Simulation summary

| compound | symmetry | case | theory | remark | energy of formation [eV per atom] | experiment |
|---|---|---|---|---|---|---|
| NiCo3 | P4/mmm | - | PBEsol | - | 0.12 | - |
| ordered Ga0.5Al0.5Sb | Pmm2 | - | PET-OMAD-S+D3(BJ) (machine-learned potential) | - | -0.05 | - |
| ordered Ga0.5Al0.5P0.625As0.375 | P3m1 | - | r2SCAN+rVV10 | doubtful: it includes the strain energy of another functional's geometry | -0.56 | - |
| Ag2GeTe3 | Cmc21 | - | SevenNet-0 (machine-learned potential) | - | -0.11 | - |
| Cs3K2AgSb2 | R-3m | - | r2SCAN+D3(BJ) | doubtful: it includes the strain energy of another functional's geometry | -0.55 | - |
| Ta3Si4Ge2 | C2 | - | HSE06 | doubtful: it includes the strain energy of another functional's geometry | -0.43 | - |
| ordered Mg0.5Zn0.5Se | I-42d | - | SevenNet-0 (machine-learned potential) | - | -0.98 | - |
| Au2GeSe3 | Cc | - | PET-MAD-S 1.6 (machine-learned potential) | - | -0.13 | - |
| InGeSb | R3m | - | PET-OMAD-S (machine-learned potential) | - | 0.08 | - |
| Fe6Co2MnNi | P4mm | - | mBEEF | doubtful: it includes the strain energy of another functional's geometry | -0.06 | - |
| SnHg4S2Te3 | I4mm | - | PBEsol | - | -0.09 | - |
| AgNa2Cl3 | P-3m1 | - | RPA@r2SCAN | doubtful: it includes the strain energy of another functional's geometry | -1.62 | - |
| ordered W0.25Mo0.75Se0.75Te1.25 | P3m1 | - | PET-OMat-S (machine-learned potential) | doubtful: it includes the strain energy of another functional's geometry | -0.35 | - |
| ordered Li3As0.5P0.5 | P-6m2 | - | WC | - | -0.72 | - |
| Ag7Cu | Fm-3m | - | LDA | - | 0.05 | - |
| MnCoIn | I4mm | - | LDA | - | 0.20 | - |
| Rb2AgYF6 | Fm-3m | - | SevenNet-0 (machine-learned potential) | - | -2.93 | - |
| Ba6GaBiSb | P-6 | - | HSE06 | doubtful: it includes the strain energy of another functional's geometry | -0.74 | - |
| BaYLiSe3 | P21/m | - | MACE-MPA-0 (machine-learned potential) | - | -1.83 | - |
| 1T-HfSe2 | P-3m1 | - | LDA | - | -1.37 | - |
| TaCu5 | C2/m | - | r²SCAN | - | 0.11 | - |
| NbMo6 | Fmmm | - | PET-OMAD-S (machine-learned potential) | - | -0.02 | - |
| Bi2Se2Te | I4/mmm | - | PBEsol | - | -0.06 | Bi2Se2Te (R-3m): formation enthalpy -128 kJ/mol |
| Ba2Cu2BiAs | P-6m2 | P-6m2 order with 50% unlike pairs | PET-MAD-S 1.6 (machine-learned potential) | - | -0.79 | - |
| Au7Al | P-1 | - | r2SCAN+SOC | doubtful: it includes the strain energy of another functional's geometry | -0.11 | - |
| Zr5Co2SiGe3 | P3m1 | - | r²SCAN | doubtful: it includes the strain energy of another functional's geometry | -0.22 | - |
| Hg2Pb3SnS6 | P3m1 | - | r²SCAN | doubtful: it includes the strain energy of another functional's geometry | -0.45 | - |
| Zr3MoCo2Cu2 | P4mm | - | OFR2 | doubtful: it includes the strain energy of another functional's geometry | -0.01 | - |
| Al5H9 | I4mm | - | r2SCAN+D3(BJ) | - | 0.23 | - |
| CSe2 | Pnma | - | PET-OMat-S (machine-learned potential) | doubtful: it includes the strain energy of another functional's geometry | 0.66 | - |
| AlRhH6 | R-3m | - | HSE06 | doubtful: it includes the strain energy of another functional's geometry | 0.22 | - |
| Ni7Cd | Fm-3m | - | MACE-MPA-0 (machine-learned potential) | - | 0.12 | - |